Within HSE06 with spin-orbit coupling where it matters, at 300 K, WMgPb2O6 [No. 225] is found to have a m*_DOS,e (HSE06) of 1.68 mₑ.
Within HSE06 with spin-orbit coupling where it matters, at 300 K, La2ZnPdO6 [P21/c] is found to have a m*_DOS,e (HSE06) of 2.00 mₑ.
HfGe2O6 [No. 15] was studied in HSE06 with spin-orbit coupling where it matters, at 300 K, where its m*_DOS,e (HSE06) equals 0.55 mₑ.
cubic perovskite TiPbO3 was studied in HSE06 with spin-orbit coupling where it matters, at 300 K, where its m*_DOS,e (HSE06) equals 3.78 mₑ.
Within HSE06 with spin-orbit coupling where it matters, at 300 K, Ta2SnO6 [No. 15] is found to have a m*_DOS,e (HSE06) of 7.76 mₑ.
Ti2RaO5 [No. 62] was studied in HSE06 with spin-orbit coupling where it matters, at 300 K, where its m*_DOS,e (HSE06) equals 2.92 mₑ.
BaNb2O6 [Pmma] was studied in HSE06 with spin-orbit coupling where it matters, at 300 K, where its m*_DOS,e (HSE06) equals 1.97 mₑ.
Bi2Ge2O7 [No. 12] was studied in HSE06 with spin-orbit coupling where it matters, at 300 K, where its m*_DOS,e (HSE06) equals 0.58 mₑ.
Within HSE06 with spin-orbit coupling where it matters, at 300 K, Ti2SrRaO6 [No. 123] is found to have a m*_DOS,e (HSE06) of 1.84 mₑ.
Within HSE06 with spin-orbit coupling where it matters, at 300 K, Zn2InGaO5 [P63/mmc] is found to have a m*_DOS,e (HSE06) of 0.25 mₑ.
Within HSE06 with spin-orbit coupling where it matters, at 300 K, X1-La2SiO5 is found to have a m*_DOS,e (HSE06) of 0.79 mₑ.
Cd2SiO4 [Pnma] was studied in HSE06 with spin-orbit coupling where it matters, at 300 K, where its m*_DOS,e (HSE06) equals 0.38 mₑ.
Within HSE06 with spin-orbit coupling where it matters, at 300 K, ZnGa3ON3 [P1] is found to have a m*_DOS,e (HSE06) of 0.21 mₑ.
Within HSE06 with spin-orbit coupling where it matters, at 300 K, BiTaO4 [Pnna] is found to have a m*_DOS,e (HSE06) of 2.26 mₑ.
Ba7SrTi8O24 [I4mm] was studied in HSE06 with spin-orbit coupling where it matters, at 300 K, where its m*_DOS,e (HSE06) equals 1.17 mₑ.
InZnAgSe3 [No. 20] (carriers: both) was studied in HSE06 with spin-orbit coupling where it matters, at 300 K, where its m*_DOS,e (HSE06) equals 0.11 mₑ and its valence-band DOS effective mass md* from HSE06 equals 0.61 mₑ.
Bi3TaO7 [C2221] was studied in HSE06 with spin-orbit coupling where it matters, at 300 K, where its m*_DOS,e (HSE06) equals 2.73 mₑ.
Within HSE06 with spin-orbit coupling where it matters, at 300 K, Ca2InTaO6 [P21/c] is found to have a m*_DOS,e (HSE06) of 0.87 mₑ.
Within HSE06 with spin-orbit coupling where it matters, at 300 K, Sn5TiSr4O16 [No. 8] (carriers: electrons) is found to have a m*_DOS,e (HSE06) of 0.46 mₑ.
Within HSE06 with spin-orbit coupling where it matters, at 300 K, CaGeB2O6 [No. 148] is found to have a m*_DOS,e (HSE06) of 1.40 mₑ.
Within HSE06 with spin-orbit coupling where it matters, at 300 K, ZrPbO3 [No. 55] is found to have a m*_DOS,e (HSE06) of 0.44 mₑ.
Within HSE06 with spin-orbit coupling where it matters, at 300 K, zircon VScO4 is found to have a m*_DOS,e (HSE06) of 1.09 mₑ.
Within HSE06 with spin-orbit coupling where it matters, at 300 K, La3YO6 [Ia-3] is found to have a m*_DOS,e (HSE06) of 0.61 mₑ.
Ti2Ga2O7 [No. 14] was studied in HSE06 with spin-orbit coupling where it matters, at 300 K, where its m*_DOS,e (HSE06) equals 6.51 mₑ.
In5As3S3 [Pmm2] (carriers: electrons) was studied in HSE06 with spin-orbit coupling where it matters, at 300 K, where its m*_DOS,e (HSE06) equals 0.12 mₑ.
perovskite HfCaO3 was studied in HSE06 with spin-orbit coupling where it matters, at 300 K, where its m*_DOS,e (HSE06) equals 0.87 mₑ.